Calculated properties

a single Pt adatom on bare β-Si3N4(0001) / r2SCAN+rVV10 (remark: this method missed its lab check on metal adatoms; the surface is metastable, as it has a lower form) / adsorption energy relative to the free atom (negative = bound) -5.592 eV
a single S adatom on bare TiN(100) / r2SCAN+rVV10 (remark: not checked against measurements; the program warned about an electronic state) / adsorption energy relative to the free atom (negative = bound) -4.213 eV
Cu on Mo(110)-supported pseudomorphic bilayer Nb (one adatom) / RPBE (remark: the same calculation in r2SCAN+rVV10 missed its lab check on metal adatoms; the added element's arrangement is assumed) / adsorption energy relative to the free atom (negative = bound) -3.008 eV
single W adatom on one layer of pseudomorphic Ag on Pt(111) / RPBE (remark: the same calculation in r2SCAN+rVV10 missed its lab check on metal adatoms; the added element's arrangement is assumed) / adsorption energy relative to the free atom (negative = bound) -2.024 eV